Computed values

crystal  space group  functional  result
nickel scandium protactinium sulfide NiScPa$_2$S$_5$  No. 36  r2SCAN  Pa-site μ$_{spin}$ magnitude (incl. SOC) 0.57 Bohr magnetons; total spin mag. moment incl. SO coupling 0.12 μB per formula unit
sodium strontium neptunium oxide Na$_2$Sr$_2$NpO$_6$  No. 12  r2SCAN+U  Np-site μ$_{spin}$ magnitude (incl. SOC) 0.98 Bohr magnetons; total spin mag. moment incl. SO coupling 0.95 μB per formula unit